Q³ α-cristobalite SiO$_{2}$(101) surface (4.9 SiOH nm⁻²), band of the symmetric Si-C stretch of CH3 bonded to Si (mixed with the symmetric Si-O stretch of O bonded to two Si; one mode per cell) at the reacting site before the step O-SiMe3* + MgCp2 → O-Mg(C5H5)* + Si(C5H5)Me3 (earlier: SiMe3(NMe2) binds at O-H and loses NMe2 as HNMe2), simulation cell of 1.6 nm²
functional: rev-vdW-DF2
remark: such values missed their lab check in r2SCAN+rVV10; less sure, as it couples to atoms that were held
band position (harmonic approximation): 579 1/cm